Simulation summary

Formula & System & Method & Remark & Change in work function on coating [eV] \\
\hline
bare Ta(110) & ordered monolayer of the carboxylic acid C13H10O2 (R-COOH → RCOO* + ½ H2, R = biphenyl-4-yl), 4.35 molecules per nm², 2 per cell & r2SCAN+rVV10 on rev-vdW-DF2 geometries & this kind of calculation missed its lab check; such changes were mostly too negative; a carboxylate has bent over, and binds through its carbon too & -1.35 \\
bare (111)-oriented nickel surface & ordered monolayer of the phosphonic acid C6H7O3P (R-PO(OH)2 → RPO3* + H2, R = phenyl), molecular coverage 3.21 nm⁻², 1 per periodic cell & r2SCAN+rVV10 on rev-vdW-DF2 geometries & this kind of calculation missed its lab check; such changes were mostly too negative & -1.07 \\